crystal & symmetry & case & functional & remark & substitution energy [eV] \\
\hline
ThCr2Si2-type GdIr$_{2}$Si$_{2}$ & - & Ga-for-Si substitution, 1 in 10 & GGA-PBEsol & not the ground state & 0.84 \\
ordered GaP$_{0.75}$As$_{0.25}$ & P222$_{1}$ & Te-for-As substitution, 1 in 4 & BEEF-vdW & doubtful: it includes the strain energy of another functional's geometry & 1.22 \\
PtPdSi & Pm & Cu substituting for Pt (site 1 of 3), 1 in 12 & HSE & - & 1.15 \\
barium disilicide & R-3m & La-for-Ba substitution, 1 in 8 & mBEEF & - & -0.38 \\
Ca$_{5}$Ag$_{2}$Al & Fmmm & Sn-for-Al substitution, 1 in 4 & HSE & - & -1.32 \\
WPt$_{12}$Al$_{3}$ & P4/mmm & Pb-for-Al substitution (site 1 of 2), 1 in 6 & SevenNet-0 (machine-learned potential) & - & 2.65 \\
Sc$_{3}$Zn$_{8}$Al & R3m & Sn-for-Al substitution, 1 in 4 & r²SCAN & - & 0.35 \\
LiRaAgAs$_{2}$ & I-4m2 & Pb-for-As substitution, 1 in 10 & HSE & - & 1.22 \\
lead(IV) oxide & Pnma & Pt-for-Pb substitution, 1 in 8 & vdW-DF3-opt1 & doubtful: it includes the strain energy of another functional's geometry & 0.64 \\
ordered In$_{0.75}$Ga$_{0.25}$As & Cm & Al-for-Ga substitution (site 1 of 2), 1 in 6 & MACE-MPA-0 (machine-learned potential) & - & -0.23 \\
HfCoAl & P31m & Ru-for-Co substitution (9-fold site), 1 in 9 & r2SCAN+rVV10 & - & -0.35 \\
CaAl$_{2}$B$_{2}$O$_{7}$ & R32 & In-for-Al substitution, 1 in 8 & r2SCAN+rVV10 & doubtful: it includes the strain energy of another functional's geometry & 4.77 \\
MoCuAl$_{4}$ & P4/mmm & Mn-for-Cu substitution, 1 in 4 & GGA-PBEsol & - & 1.48 \\
Ag5In & R3m & Zn substituting for In, 1 in 4 & PET-MAD-S 1.6 (machine-learned potential) & - & -0.34 \\
CaYIr$_{4}$ & F-43m & Lu-for-Y substitution, 1 in 4 & HSE & - & 0.09 \\
RuNbO$_{4}$ & P-42$_{1}$m & Se-for-O substitution (next to 1 Nb and 2 Ru), 1 in 16 & LDA & doubtful: it includes the strain energy of another functional's geometry & 5.01 \\
HfCu$_{2}$Si$_{2}$ & I4/mmm & Zn-for-Si substitution, 1 in 10 & LDA & doubtful: it includes the strain energy of another functional's geometry & 0.04 \\
La$_{6}$AuAg & C2/m & Pt-for-Ag substitution, 1 in 4 & mBEEF & - & -2.02 \\
1T-niobium disulphide & - & Cu-for-Nb substitution, 1 in 9 & PET-OMAD-S (machine-learned potential) & doubtful: it includes the strain energy of another functional's geometry & 3.75 \\
ordered Mg$_{0.25}$Cd$_{0.75}$Te & Pmm2 & Mn-for-Cd substitution (site 1 of 2), 1 in 12 & MACE-MPA-0+D3(BJ) (machine-learned potential) & - & 0.52 \\
Ga$_{4}$Al$_{3}$As$_{7}$ & Imm2 & S-for-As substitution (site 4 of 7), 1 in 14 & MACE-MPA-0 (machine-learned potential) & - & -0.11 \\
VMnIr2 & P4/mmm & Rh substituting for Ir, 1 in 16 & r2SCAN+rVV10 & doubtful: it includes the strain energy of another functional's geometry & 0.18 \\
VPt$_{3}$ & Pm-3m & Y-for-vanadium substitution, 1 in 8 & HSE & - & -0.77 \\
Hf$_{3}$Te$_{2}$ & I4/mmm & Mg-for-Hf substitution (13-fold site), 1 in 15 & MACE-MPA-0 (machine-learned potential) & doubtful: it includes the strain energy of another functional's geometry & 0.89 \\